crystal, space group, functional, result
monoclinic NaLaNiWO6, "P2_1/m, #11", r²SCAN+U, rate of change of the band gap with pressure -10.1 meV/GPa; calculated volumetric deformation potential of the energy gap 1.49 eV; volume scaling exponent of the magnetic moment 0.00; modulus of hydrostatic compression 147 GPa
orthorhombic SrBiGaO4, "Cmcm, #63", DFT (r2SCAN), elastic shear modulus 25.6 GPa; elastic modulus (E) 69.6 GPa; Poisson's coefficient ν 0.36; theoretical density 6.41 g/cm³; modulus of hydrostatic compression 76.3 GPa; universal anisotropy index A^U 3.2
monoclinic Ca6S5, "C2/m, #12", r²SCAN+rVV10, elastic constant C46 6.4 GPa
hexagonal Ba3Pt2ZrO9, "P6_3/mmc, #194", DFT (r2SCAN), calculated Eg^dir (with SOC) 2.28 eV
KInH, R-3m, r²SCAN+rVV10, magnitude of CQ(In) 175 MHz; highest NQR transition frequency for In 29.1 MHz; electric field gradient Vzz at H 0.52 ×10²¹ V/m²; electric field gradient asymmetry η at the hydrogen nucleus 0.00; magnitude of CQ(H) 0.036 MHz; highest NQR transition frequency for H 0.027 MHz
orthorhombic Sr2GaCmO5, "Fmmm, #69", DFT (r2SCAN), VB1–VB2 splitting in the spin channel of the VBM 0.10 eV
tetragonal Y2Ni3GaSn4, "P-4m2, #115", DFT (r2SCAN), D(EF) 0.36 per eV per atom
orthorhombic Rb2CuI2Cl2, "Cmce, #64", r²SCAN+rVV10 shifted to the HSE06 gap, calculated E_onset − Eg 0.02 eV; direct absorption onset at α = 10 μm⁻¹ 2.06 eV; direct optical absorption coefficient α at λ = 589 nm 12 per μm; ideal solar cell efficiency for a 0.5 μm thick absorber with direct absorption only 21.5 %